Task: estimate the DFT-r2SCAN result for a (-112)-oriented Gd3NbO7 surface (space group P-1, no. 2) (O termination above O and O).
Answer: occupied surface-state level above the bulk VBM 0.18 eV and directionally averaged tensile surface stress 2.6 N/m

Q: What does r²SCAN with HSE06 band edges give for As on Se's site in AgBSe2 (space group I-42d)?
A: The (0/-1) defect level above the top of the valence band is 0.95 eV and the (0/-1) defect level below the bottom of the conduction band is 1.67 eV.

Q: What does DFT-r2SCAN give for the (101) surface of BaAu2Al (space group Pnma) (ending in Ba over Au)?
A: The WF is 2.73 eV.

Task: estimate the r²SCAN with HSE06 band edges result for the Zn_i defect in Y2ZnO4 (space group C2/m, no. 12) (remark: further charges may be stable).
Answer: (+2/0) defect level above the top of the valence band 2.53 eV and (+2/0) defect level below the bottom of the conduction band 2.10 eV